We ran r2SCAN meta-GGA on a (101̄5) grain boundary in Ru with interstitial C at site 2 and found that its energy of segregation per defect is -1.36 eV, its grain boundary formation energy is 1.23 J/m^2, its excess volume V_ex is 0.299 Å and its specific resistance is 0.7184 fΩ m².

When a Σ3(112) grain boundary in Cu, second form, with O in hole 1 is calculated with PET-MAD (a learned potential), the energy of segregation per defect is -0.678 eV, the grain boundary formation energy is 0.698 J/m^2 and the excess volume V_ex is 0.373 Å.

When the second configuration of a (101̄3) grain boundary in ruthenium with a solute O atom occupying the compressed lattice site is calculated with PET-MAD (a learned potential), the energy of segregation per defect is -1.11 eV, the grain boundary formation energy is 0.117 J/m^2 and the excess volume V_ex is 0.485 Å.

We ran PET-MAD (a learned potential) on a Σ7(123) grain boundary in Mo with C in hole 1 and C in hole 3 and C for its roomy atom and S for its tight atom and found that its energy of segregation per defect is -0.959 eV and its excess volume V_ex is 1.74 Å.

When a Σ3(112) grain boundary in Mo with C in hole 1, in a 2-fold cell is calculated with PET-MAD (a learned potential, grain ang: 20, relaxed ang: 14), the energy of segregation per defect is -1.28 eV, the grain boundary formation energy is -0.252 J/m^2 and the excess volume V_ex is 0.295 Å.

When the Mo Σ11(332) grain boundary with C at interstitial site 3, C substituted at the loose site and O substituted at the tight site is calculated with r2SCAN meta-GGA, the energy of segregation per defect is -0.798 eV, the grain boundary formation energy is 0.296 J/m^2, the excess volume V_ex is 1.49 Å and the specific resistance is 1.663 fΩ m².

We ran LDA (Quantum ESPRESSO, on a learned potential's structure) on the Cu Σ5(310) GB with S inserted into cavity 1 and found that its energy of segregation per defect is -0.668 eV and its grain boundary formation energy is 0.513 J/m^2.

We ran r2SCAN (our DFT code, on a learned potential's structure, coarse mesh) on a (11-22) grain boundary in Ru with S in hole 2 and found that its energy of segregation per defect is 0.126 eV and its grain boundary formation energy is 0.874 J/m^2.